First-principles data

aluminum nitride (AlN), silicon-calcium pair (Si$_{Al}$–Ca$_{Al}$), charge +1, spin 1/2, about C1 symmetry, nucleus: Al with 4 N at 1.86 to 1.90 Å, 1.9 Å from the atom with the most spin, the higher in isotropic coupling's size of 2 such by hybrid DFT (HSE06) → quadrupole coupling eQVzz/h of ²⁷Al 6.21 MHz, field-gradient asymmetry η 0.72, net spin on the atom (in its Voronoi cell) -0.005 electrons, net s spin on the atom (in its PAW sphere) -0.003 electrons, net p spin on the atom (in its PAW sphere) -0.006 electrons, net d spin on the atom (in its PAW sphere) 0.003 electrons
α-Al2O3 (R-3c), F on O's site next to La on Al's site, charge 0, spin 1/2, about C1 symmetry, nucleus: Al with 5 O at 1.81 to 2.03 Å, with the most spin by PBEsol on HSE06 geometries (remark: this charge is never the stable one) → quadrupole coupling eQVzz/h of ²⁷Al -9.41 MHz, net spin on the atom (in its Voronoi cell) 0.298 electrons